Crystal & System & Method & Remark & Result \\
\hline
NH2/NH-terminated amorphous Si3N4 (4.3 NH2/nm², 4.3 NH/nm²) & reaction N-H* + GeCl4 → N-GeCl3* + HCl, 1.16 nm² surface unit cell & rev-vdW-DF2//r2SCAN+rVV10 & not checked against measurements; its edge-sharing tetrahedra may be unusually reactive; one patch of a glass that a learned potential made; the slab has a lower form & E(separated products) − E(separated reactants) -0.03 eV \\
reaction Ru(CH2CHCHCH2)(PhEt)* → Ru(CH2CHCHCH2)* + PhEt* on Ru(10-15) & PhEt: ethylbenzene & rev-vdW-DF2 & this method puts whole depositions too far uphill & reaction energy with each species adsorbed separately -1.60 eV \\
the reaction Mo(C6H6)(CO)3* → Mo(cyclo[CCHCHCHCHCH])(CO)3* + H* on Mo(110) precovered with 11.4 O per nm² & 1.75 nm² cell & rev-vdW-DF2 & this method puts whole depositions too far uphill; the layer rearranges into a higher form than its reference, and a lower one may exist; the layer has a lower arrangement that the search missed & reaction energy with each species adsorbed separately 0.76 eV \\
the reaction TiCpCl3* + Si* → TiCpCl2* + SiCl* on Si-terminated C49-TiSi2(021) (axes a < c < b) & - & RPBE//rev-vdW-DF2 & this method puts whole depositions too far uphill; the surface itself rearranges & reaction energy with each species adsorbed separately -1.39 eV \\
reaction TiCpNCl* → TiCpCl* + N* on N/Ti-terminated TiN(100) & - & RPBE//rev-vdW-DF2 & this method puts whole depositions too far uphill & reaction energy with each species adsorbed separately 2.47 eV \\
hydroxylated (101) face of α-cristobalite (SiO2) bearing 4.9 Q³ silanols per nm² & etch step (*O)SiF3 + HBr(g) → *OH + SiBrF3(g) (HBr breaking the last Si-O back bond; once the site has reacted with 2 HF), 1.63 nm² supercell & RPBE//r2SCAN+rVV10 & not checked against measurements & net energy change from isolated reactants to isolated products 0.03 eV; ΔE (separated reactants → adsorbed products) 0.20 eV; desorption energy E_des of the volatile product -0.17 eV \\
the reaction Ni(cyclo[C(CHCH3)CHCHCHCH])(EtCp)* → Ni(EtCp)* + cyclo[C(CHCH3)CHCHCHCH]* on Al/Ni-terminated NiAl(110) & - & RPBE//rev-vdW-DF2 & this method puts whole depositions too far uphill & reaction energy with each species adsorbed separately -1.33 eV \\
dissociation step *Al(CH3)Br → *AlBr + *CH3 on the (110) facet of W & - & r2SCAN+rVV10//rev-vdW-DF2 & this method puts whole depositions too far uphill; a bond is so stretched that an adsorbate may be little more than its pieces & reaction energy with each species adsorbed separately -0.14 eV \\
dimer-reconstructed Si(100)-(2×1) surface with each dimer atom capped by one Cl & etch step (*Ge)(*Si)(*SiCl)SiCl → the surface without it + SiCl2(g) (SiCl2 leaving, with its neighbour's Cl; Ge in place of one of the site's Si neighbours), surface unit cell of 1.18 nm² & r2SCAN+rVV10 & not checked against measurements; for the first to leave a perfect terrace & E_rxn to the adsorbed product state 4.82 eV \\
clean (111) facet of Cu & reaction HfCl4 → HfCl3* + Cl* at a full inhibitor layer of acetic acid (bound by AcOH → C2H3O2* + ½ H2; 6.7 per nm²), 1.48 nm² surface unit cell & rev-vdW-DF2//r2SCAN+rVV10 & not checked against measurements; the inhibitors move aside, over an unknown barrier & reaction energy from the separated reactants to the adsorbed products -1.65 eV \\
dissociation of adsorbed NH into adsorbed H and N on the Ru/Si-terminated (110) surface of CsCl-type RuSi & - & RPBE//rev-vdW-DF2 & not checked against measurements & reaction energy with each species adsorbed separately 0.66 eV \\
*CH3N(CH)CH2CH2N(CH3)CH3 → *CH3N(CH)CH2CH2N(CH2)CH3 + *H on the Al/Co-terminated CoAl(110) facet & - & optB88-vdW//rev-vdW-DF2 & not checked against measurements & reaction energy with each species adsorbed separately -0.08 eV \\
C2H6(ads) → C2H5(ads) + H(ads) on the Rh(111) surface & - & optB88-vdW//rev-vdW-DF2 & not checked against measurements & reaction energy with each species adsorbed separately 0.08 eV \\
organosilicate glass (SiCOH) with one methyl group to each Si (modelled as Si22C22O33H66) & reaction Si-CH3 + HCl → Si-Cl + CH4 of one molecule with one Si-CH3 bond, mean over 3 typical bonds & PBE0-D3(BJ) on r2SCAN+rVV10 geometries & the same calculation in r2SCAN+rVV10 missed its lab check on reaction energies; the glass is a bond-switching model & ΔEr (free gas + empty glass → reacted glass + free gaseous byproduct, < 0 if favorable) -1.05 eV \\
reaction H2* + Cl* → HCl* + H* on Ir(111) precovered with 5.8 I per nm² & 1.03 nm² surface supercell & RPBE//rev-vdW-DF2 & not checked against measurements; an adsorbed state may be short-lived; only a state on top of the layer, and a chemisorbed one may have been missed & reaction energy with each species adsorbed separately -0.14 eV \\
amorphous HfO2 with 6.7 OH per nm² & reaction [C4H9S]* + Hf(OtBu)4 → OtBu* + [C4H9S]Hf(OtBu)3 (Hf(OtBu)4 = tetrakis(tert-butoxo)hafnium) at a full inhibitor layer of butanethiol (bound by BuSH + OH* → C4H9S* + H2O; 3.3 per nm²), less one molecule per cell,, 1.19 nm² cell & HSE06-D3(BJ)//r2SCAN+rVV10 & not checked against measurements; one patch of a glass that a learned potential made & E(separated products) − E(separated reactants) 1.41 eV \\
SiBr3CH3(a) → SiBr2CH3(a) + Br(a) on the Si-terminated (112) face of the tetragonal polymorph of WSi2 & - & rev-vdW-DF2 & not checked against measurements & reaction energy with each species adsorbed separately -1.51 eV \\
the reaction CH2CH* → CH2* + CH* on Al-terminated θ-CuAl2(001) & - & optB88-vdW//rev-vdW-DF2 & not checked against measurements & reaction energy with each species adsorbed separately -0.41 eV \\
reaction Ta((CH3)3CN)(N(CH3)2)(NH)* → Ta((CH3)3CN)(N(CH3)2)N* + H* on N-terminated ε-TaN(10-11) & - & r2SCAN+rVV10//rev-vdW-DF2 & this method puts whole depositions too far uphill & reaction energy with each species adsorbed separately -0.57 eV \\
the reaction Pt(CH2)* → Pt* + CH2* on Si-terminated PtSi(011) (axes b < a < c) & - & RPBE//rev-vdW-DF2 & this method puts whole depositions too far uphill & reaction energy with each species adsorbed separately 0.37 eV \\
cleavage of cyclo[CH(SiCl3)CHCHCHCH]* into C5H5* and SiCl3* on the Si-terminated (10-11) facet of hexagonal-phase MoSi2 & - & optB88-vdW//rev-vdW-DF2 & not checked against measurements & reaction energy with each species adsorbed separately 0.28 eV \\